r2SCAN predicts that neutral fluorine in an interstitial position in VMg2I6 (P-31m, trigonal) (27-atom cell, from the pure elements) (remark: doubtful: it includes the strain energy of another functional's geometry) has an E_f of -2.04 eV.